Calculated properties

DFT (r2SCAN) run on Mn2FeCoNi2 (P4mm) finished: modulus of elasticity in shear = 80 GPa, E = 206 GPa
DFT (r2SCAN) run on Hf4In3O12 (R3, no. 146) finished: modulus of elasticity in shear = 71 GPa, E = 190 GPa
DFT (PBEsol) run on BiHf2O8Y (P2, no. 3) finished: modulus of elasticity in shear = 41 GPa, E = 105 GPa
DFT (r2SCAN) run on Be2PtRu (Fm-3m, no. 225) finished: modulus of elasticity in shear = 115 GPa, E = 298 GPa
r2SCAN+rVV10 run on Al2C4OSi3 (Cmc21, no. 36) finished: modulus of elasticity in shear = 148 GPa, E = 357 GPa
DFT (r2SCAN) run on Ca4SnTl3 (P4/mmm, no. 123) finished: modulus of elasticity in shear = 20 GPa, E = 52 GPa
DFT (r2SCAN) run on Hf2RuZn (Fm-3m, no. 225) finished: modulus of elasticity in shear = 55 GPa, E = 149 GPa
DFT (r2SCAN) run on A15 SiW3 finished: modulus of elasticity in shear = 154 GPa, E = 394 GPa
DFT (r2SCAN) run on Hf3LiRe2 (Fd-3m, no. 227) finished: modulus of elasticity in shear = 45 GPa, E = 124 GPa
DFT (r2SCAN) run on Sr3Sc2O6 (I4/mmm) finished: modulus of elasticity in shear = 55 GPa, E = 141 GPa
DFT (r2SCAN) run on BiLaO12Ta2Y2 (P2/c, no. 13) finished: modulus of elasticity in shear = 63 GPa, E = 166 GPa
DFT (r2SCAN) run on B2OSc2 (Amm2, no. 38) finished: modulus of elasticity in shear = 83 GPa, E = 208 GPa
DFT (PBEsol) run on BIr2Mg2 (Immm, no. 71) finished: modulus of elasticity in shear = 52 GPa, E = 139 GPa
DFT (r2SCAN) run on Hf3B2N2 (P63/mmc) finished: modulus of elasticity in shear = 204 GPa, E = 487 GPa
DFT (r2SCAN) run on HfN2Pa2Si (P63/mmc, no. 194) finished: modulus of elasticity in shear = 98 GPa, E = 245 GPa
DFT (r2SCAN) run on NTa3 (C2/c, no. 15) finished: modulus of elasticity in shear = 114 GPa, E = 299 GPa